First-principles data

| formula | case | method | remark | result |
|---|---|---|---|---|
| vitreous Na<sub>2</sub>Si<sub>2</sub>O<sub>5</sub> | one He atom, at one cell's bottleneck, in a ring of 2 Na, 4 Si and 6 O atoms, centred 1.56 Å from the nearest atom of the undisturbed glass, closest contact He to Na 2.22 Å, at the transition state | r2SCAN+rVV10 | a learned potential made the glass; bonds of the glass change | highest harmonic vibrational wavenumber of the guest in the rigid glass 470 cm^-1; 2nd highest harmonic frequency of the guest (host atoms fixed) 370 cm^-1 |
| vitreous GeS<sub>2</sub> | one NH3 molecule, most favorable site in one cell, center to nearest glass atom 2.55 Å before insertion, shortest contact after insertion 2.00 Å for N–Ge, no thermal motion | r2SCAN+rVV10 | a learned potential made the glass | 7th highest harmonic frequency of the guest (host atoms fixed) 860 cm^-1; 8th highest harmonic frequency of the guest (host atoms fixed) 800 cm^-1; 9th highest harmonic frequency of the guest (host atoms fixed) 430 cm^-1; 10th highest harmonic frequency of the guest (host atoms fixed) 260 cm^-1; 11th highest harmonic frequency of the guest (host atoms fixed) 190 cm^-1; 12th highest harmonic frequency of the guest (host atoms fixed) 140 cm^-1 |
| amorphous SnO2 | one He atom, at one cell's lowest site, centred 2.7 Å from the nearest atom of the undisturbed glass, closest contact He to O 2.71 Å, at rest | r2SCAN+rVV10 | a learned potential made the glass | highest harmonic vibrational wavenumber of the guest in the rigid glass 230 cm^-1; 2nd highest harmonic frequency of the guest (host atoms fixed) 100 cm^-1 |
| vitreous GeSe<sub>2</sub> | one CH4 molecule, at the saddle point of the hop through one cell's limiting aperture, centered 2.13 Å from the closest atom of the undeformed glass, nearest contact H–Se 2.56 Å | r2SCAN+rVV10 | a learned potential made the glass | highest harmonic vibrational wavenumber of the guest in the rigid glass 3170 cm^-1; 2nd highest harmonic frequency of the guest (host atoms fixed) 3140 cm^-1; ω<sub>harm</sub> of the guest (3rd highest mode, fixed host) 3130 cm^-1; 4th highest harmonic frequency of the guest (host atoms fixed) 3000 cm^-1; 5th highest harmonic frequency of the guest (host atoms fixed) 1540 cm^-1; 6th highest harmonic frequency of the guest (host atoms fixed) 1520 cm^-1 |
| a-SiO_x with x = 1.5 (simulation cell: Si<sub>44</sub>O<sub>66</sub>) | one N2 molecule, most favorable site in one cell, center to nearest glass atom 3.05 Å before insertion, shortest contact after insertion 2.95 Å for N–O, no thermal motion | r2SCAN+rVV10 | the glass is a bond-switching model | highest harmonic vibrational wavenumber of the guest in the rigid glass 2500 cm^-1; 2nd highest harmonic frequency of the guest (host atoms fixed) 140 cm^-1; ω<sub>harm</sub> of the guest (3rd highest mode, fixed host) 110 cm^-1; 4th highest harmonic frequency of the guest (host atoms fixed) 100 cm^-1; 5th highest harmonic frequency of the guest (host atoms fixed) 90 cm^-1; 6th highest harmonic frequency of the guest (host atoms fixed) 50 cm^-1 |
| organosilica glass (SiCOH) with equimolar CH3 and Si (model composition Si<sub>22</sub>C<sub>22</sub>O<sub>33</sub>H<sub>66</sub>) | one Cl2 molecule, at the saddle point of the hop through one cell's limiting aperture, centered 1.09 Å from the closest atom of the undeformed glass, nearest contact Cl–H 2.66 Å | r2SCAN+rVV10 | the glass is a bond-switching model; for the intact gas, which may also react with the glass; a lower path may be missing | highest harmonic vibrational wavenumber of the guest in the rigid glass 560 cm^-1; 2nd highest harmonic frequency of the guest (host atoms fixed) 170 cm^-1; ω<sub>harm</sub> of the guest (3rd highest mode, fixed host) 120 cm^-1; 4th highest harmonic frequency of the guest (host atoms fixed) 100 cm^-1; 5th highest harmonic frequency of the guest (host atoms fixed) 90 cm^-1 |
| vitreous HfAl<sub>2</sub>O<sub>5</sub> | one Ar atom, at one cell's bottleneck, in a ring of 4 Al, 1 Hf and 5 O atoms, centred 1.84 Å from the nearest atom of the undisturbed glass, closest contact Ar to O 2.38 Å, at the transition state | r2SCAN+rVV10 | a learned potential made the glass | highest harmonic vibrational wavenumber of the guest in the rigid glass 370 cm^-1; 2nd highest harmonic frequency of the guest (host atoms fixed) 300 cm^-1 |